Computed values

Mn_4 on NH-terminated TiN(111), NH filling every site of the next N layer, before reaction with the surface | RPBE (remark: the same calculation in r2SCAN+rVV10 missed its lab check; rests on an intact structure that is metastable against reacting with the surface; an idealized termination) | energy of the heaped or upright form less the flat-lying form -0.61 eV